DFT results

Crystal	Functional	Remark	Result
individual vanadium atom on otherwise adsorbate-free NiSi(010) (Pnma indexing, smallest lattice constant b)	transition-state theory on rev-vdW-DF2 with r2SCAN+rVV10's prefactor	the same calculation in r2SCAN+rVV10 missed its lab check on barriers; the adatom is metastable, as it's lower once it enters or rearranges the surface; probably depends on the cell's size; functionals disagree on its spin; the thin slab distorts; the surface is metastable, as it has a lower form	site-to-site jump frequency per path along the easiest direction at 25 °C 3.4e-12 s⁻¹; site-to-site jump frequency per path along the easiest direction at 100 °C 2.6e-07 s⁻¹; site-to-site jump frequency per path along the easiest direction at 250 °C 0.095 s⁻¹; site-to-site jump frequency per path along the easiest direction at 400 °C 110 s⁻¹
single hafnium atom on the TiN(111) surface capped by a full NH monolayer at the lattice sites of the next nitrogen layer	transition-state theory on rev-vdW-DF2 with r2SCAN+rVV10's prefactor	the same calculation in r2SCAN+rVV10 missed its lab check on barriers; the adatom is metastable, as it's lower once it enters or rearranges the surface; it has partly or wholly broken a bond of the surface; an idealized termination	site-to-site jump frequency per path along the easiest direction at 25 °C 3e-13 s⁻¹; site-to-site jump frequency per path along the easiest direction at 100 °C 3.5e-08 s⁻¹; site-to-site jump frequency per path along the easiest direction at 250 °C 0.021 s⁻¹; site-to-site jump frequency per path along the easiest direction at 400 °C 33 s⁻¹
single fluorine adatom supported on monolayer ZrS2 in the 1T phase	transition-state theory on rev-vdW-DF2 with r2SCAN+rVV10's prefactor	the same calculation in r2SCAN+rVV10 missed its lab check on barriers	site-to-site jump frequency per path along the easiest direction at 25 °C 8.8 s⁻¹; site-to-site jump frequency per path along the easiest direction at 100 °C 2000 s⁻¹; site-to-site jump frequency per path along the easiest direction at 250 °C 940000 s⁻¹; site-to-site jump frequency per path along the easiest direction at 400 °C 2.9e+07 s⁻¹
single Na atom adsorbed on monolayer MoS2	transition-state theory on r2SCAN+rVV10	this method missed its lab check on barriers; may depend on the cell and k-mesh	site-to-site jump frequency per path along the easiest direction at 25 °C 4.5e+10 s⁻¹; site-to-site jump frequency per path along the easiest direction at 100 °C 1e+11 s⁻¹
a single Ti adatom on monolayer WS2 under 3% of biaxial tension	transition-state theory on HSE06//r2SCAN+rVV10 with r2SCAN+rVV10's prefactor	the same calculation in r2SCAN+rVV10 missed its lab check on barriers; the program warned about an electronic state; may depend on the cell and k-mesh	site-to-site jump frequency per path along the easiest direction at 25 °C 870000 s⁻¹; site-to-site jump frequency per path along the easiest direction at 100 °C 2e+07 s⁻¹; site-to-site jump frequency per path along the easiest direction at 250 °C 7.3e+08 s⁻¹; site-to-site jump frequency per path along the easiest direction at 400 °C 5.4e+09 s⁻¹
a single Cu adatom on Pt(111) under 1.5% of biaxial compression	transition-state theory on r2SCAN+rVV10	not checked against measurements; the program warned about an electronic state	site-to-site jump frequency per path along the easiest direction at 25 °C 2e+09 s⁻¹; site-to-site jump frequency per path along the easiest direction at 100 °C 8.4e+09 s⁻¹; site-to-site jump frequency per path along the easiest direction at 250 °C 4.3e+10 s⁻¹; site-to-site jump frequency per path along the easiest direction at 400 °C 1.1e+11 s⁻¹
W monomer on Ta(110) with a quarter of the first-layer atoms replaced by Mo	transition-state theory on PBEsol with r2SCAN+rVV10's prefactor	not checked against measurements; the added element's arrangement is assumed	site-to-site jump frequency per path along the easiest direction at 25 °C 7e-11 s⁻¹; site-to-site jump frequency per path along the easiest direction at 100 °C 2.3e-06 s⁻¹; site-to-site jump frequency per path along the easiest direction at 250 °C 0.34 s⁻¹; site-to-site jump frequency per path along the easiest direction at 400 °C 240 s⁻¹
isolated Ge adatom on Al(110)	transition-state theory on RPBE with r2SCAN+rVV10's prefactor	the same calculation in r2SCAN+rVV10 missed its lab check on barriers	site-to-site jump frequency per path along the easiest direction at 25 °C 18 s⁻¹; site-to-site jump frequency per path along the easiest direction at 100 °C 3000 s⁻¹; site-to-site jump frequency per path along the easiest direction at 250 °C 1.1e+06 s⁻¹; site-to-site jump frequency per path along the easiest direction at 400 °C 2.8e+07 s⁻¹
isolated Al adatom on Ag(110)	transition-state theory on RPBE with r2SCAN+rVV10's prefactor	the same calculation in r2SCAN+rVV10 missed its lab check on barriers	site-to-site jump frequency per path along the easiest direction at 25 °C 2e+09 s⁻¹; site-to-site jump frequency per path along the easiest direction at 100 °C 8.8e+09 s⁻¹; site-to-site jump frequency per path along the easiest direction at 250 °C 4.8e+10 s⁻¹; site-to-site jump frequency per path along the easiest direction at 400 °C 1.2e+11 s⁻¹
isolated Ta adatom on Mo(211)	transition-state theory on PBEsol with r2SCAN+rVV10's prefactor	the same calculation in r2SCAN+rVV10 missed its lab check on barriers	site-to-site jump frequency per path along the easiest direction at 25 °C 1500 s⁻¹; site-to-site jump frequency per path along the easiest direction at 100 °C 100000 s⁻¹; site-to-site jump frequency per path along the easiest direction at 250 °C 1.2e+07 s⁻¹; site-to-site jump frequency per path along the easiest direction at 400 °C 1.8e+08 s⁻¹
one Mo adatom on monolayer WSe2 stretched biaxially by 1.5%	transition-state theory on rev-vdW-DF2 with r2SCAN+rVV10's prefactor	the same calculation in r2SCAN+rVV10 missed its lab check on barriers; a closer site of lower spin may have been missed	site-to-site jump frequency per path along the easiest direction at 25 °C 1.1e+10 s⁻¹; site-to-site jump frequency per path along the easiest direction at 100 °C 2.9e+10 s⁻¹
single Mn atom adsorbed on the Au(111) surface at a biaxial tensile strain of 3%	transition-state theory on r2SCAN+rVV10	not checked against measurements; only a scale, as the barrier is under 3 kT	site-to-site jump frequency per path along the easiest direction at 100 °C 2.4e+11 s⁻¹; site-to-site jump frequency per path along the easiest direction at 250 °C 5e+11 s⁻¹; site-to-site jump frequency per path along the easiest direction at 400 °C 7.5e+11 s⁻¹
single adsorbed W atom on W(110) surface-alloyed with Ir to 25% of the top layer	transition-state theory on PBEsol with r2SCAN+rVV10's prefactor	not checked against measurements; the added element's arrangement is assumed	site-to-site jump frequency per path along the easiest direction at 25 °C 6.1e-15 s⁻¹; site-to-site jump frequency per path along the easiest direction at 100 °C 1.4e-09 s⁻¹; site-to-site jump frequency per path along the easiest direction at 250 °C 0.0018 s⁻¹; site-to-site jump frequency per path along the easiest direction at 400 °C 4.2 s⁻¹
isolated Au adatom on Pd(100)	transition-state theory on RPBE with PBEsol's prefactor	the same calculation in r2SCAN+rVV10 missed its lab check on barriers; the slab's magnetism may be an artefact	site-to-site jump frequency per path along the easiest direction at 25 °C 5600 s⁻¹; site-to-site jump frequency per path along the easiest direction at 100 °C 300000 s⁻¹; site-to-site jump frequency per path along the easiest direction at 250 °C 2.7e+07 s⁻¹; site-to-site jump frequency per path along the easiest direction at 400 °C 3.4e+08 s⁻¹